DFT results

At the PBEsol level, MgTiIrGa (F-43m) shows a hole mass (harmonic mean over directions) of 0.705 m_e, a shear modulus (Hill average) of 60.39 GPa, a Young's modulus (Hill average) of 161.0 GPa, an elastic constant C11 of 189.8 GPa and an elastic constant C12 of 146.2 GPa. At the PBEsol level, CsMgBi (P4/nmm) shows a hole mass (harmonic mean over directions) of 0.390 m_e, a shear modulus (Hill average) of 11.11 GPa, a Young's modulus (Hill average) of 27.46 GPa, an elastic constant C11 of 42.52 GPa and an elastic constant C12 of 5.70 GPa.